DFT results

G0W0@HSE06 with spin-orbit coupling predicts that indium bismuthide in Pnnm (start: HSE06) has a margin of the class by G0W0 of 0.44 eV, an inversion energy by G0W0 (negative if inverted) of -0.44 eV and a lasting inversion energy by G0W0 of -0.44 eV.

G0W0@HSE06 with spin-orbit coupling predicts that ordered In$_{0.5}$Al$_{0.5}$Bi in P2/m (start: HSE06) has a margin of the class by G0W0 of 0.28 eV, an inversion energy by G0W0 (negative if inverted) of -0.28 eV and a lasting inversion energy by G0W0 of -0.28 eV.